Within SevenNet-0+D3(BJ) (machine-learned potential), Ga4AlN5 (R3m) (+3.38% shear strain between [1-100] and [0001]) is found to have an E_strain of 3.088 meV per atom and a shearing stress of 2.576 GPa.
MgZn₅O₆ (Cm) (-1% uniaxial strain along [100]) was studied in MACE-MPA-0 (machine-learned potential), where its average volume per atom equals 12 Å^3/atom.
tetragonal zirconium oxide sulfide (P4/nmm) was studied in LDA, where its directionally averaged hole effective mass (harmonic mean) equals 0.441 m₀.
Within r2SCAN+rVV10, ScAlN₂ (R3̄m) (+1% biaxial strain in the (10-10) plane) (remark: doubtful: it includes the strain energy of another functional's geometry) is found to have an E_strain of 1.054 meV per atom.
Within MACE-MPA-0 (machine-learned potential), Mg₂Cu₃O₅ (Imm2) is found to have a lowest zone-centre optic mode frequency (negative when imaginary) of 59.71 cm-1.
LaAs₂FeO₆ (R3m) was studied in PET-OMat-S (machine-learned potential), where its lowest zone-centre optic mode frequency (negative when imaginary) equals 51.21 cm-1.
SnBi (I-4m2) (+2.4% biaxial strain in the (100) plane) was studied in PBEsol, where its electronic DOS in a window of about ±0.2 eV centered on the Fermi energy equals 0.536 states/eV per atom, its average electron speed at the Fermi level equals 11.57 10⁵ m/s and its average in-plane stress (σxx + σyy)/2 (tensile > 0) equals 0.672 GPa.
Within WC, YIn2N3 (P-3m1) is found to have a ΘD (elastic) of 503.9 K.
Within PBE, GeSiO₄ (Ima2) (at 6 GPa) is found to have an average volume per atom of 15 Å^3/atom.
Sn₃GeO₄ (Cm) was studied in MACE-MPA-0 (machine-learned potential) (remark: doubtful: it includes the strain energy of another functional's geometry), where its ΔEf equals -1.2 eV atom⁻¹.
Within LDA, MnNi₂Cu (Cmmm) (+1% uniaxial strain along [100]) is found to have a longest Mn bond length in the first coordination shell of 2.514 Å and a mean transverse strain ε_trans of -0.311 %.
NaLiNb₂O₆ (R32) was studied in MACE-MPA-0 (machine-learned potential), where its lowest zone-centre optic mode frequency (negative when imaginary) equals -204.0 cm-1.
CoFeB (Ima2) was studied in PET-OMat-S (machine-learned potential), where its B0 equals 241 GPa.
NaNbO₂S (P4/mmm) was studied in PBEsol (remark: without LO-TO splitting), where its highest-frequency Γ mode without LO–TO splitting equals 440 cm-1.
An atomically thin sheet of ReWTe₃S was studied in r2SCAN, where its electronic DOS in a window of about ±0.2 eV centered on the Fermi energy equals 0.325 states/eV per atom.
Within PBE, Sr2ScNbO6 (P4/mmm) is found to have a ΔEf of -3.1 eV atom⁻¹.